Simulation summary

At the transition-state theory on rev-vdW-DF2//r2SCAN+rVV10 level, the etch step (*O)2SiF2 + HF(g) + H2O(g) → (*O)SiF3 + *OH + H2O(g) (HF breaking the Si-O back bond, with H2O as the proton's relay; once the site has reacted with 1 HF) on amorphous SiO<sub>2</sub> terminated with free OH groups at 1.4 per nm² (Si site with initial bond lengths Si-F 1.58, 1.58 Å and Si-O 1.59, 1.61 Å, breaking the 1.61 Å bond, 1.45 nm² cell) (remark: r2SCAN+rVV10 missed its lab check on barriers; one patch of a glass that a learned potential made; one site of one small amorphous model; the surface is metastable, as it has a lower form) shows a log10 of the elementary-step rate constant in s⁻¹ from the adsorbed state at T = 25 °C of -5.6, a log10 of the elementary-step rate constant in s⁻¹ from the adsorbed state at T = 250 °C of 1.5 and a log10 of the elementary-step rate constant in s⁻¹ from the adsorbed state at T = 600 °C of 5.2.